Computed values

* EtOH adsorbed on GaN(10-10), with one OH on each top Ga and one H on each top N, non-dissociative adsorption, θ = 1.01 nm⁻²: r²SCAN+rVV10 shortest hydrogen bond (O-H···O), adsorbate H to acceptor 1.63 Å, largest change in oxygen-hydrogen bond length on adsorption 0.034 Å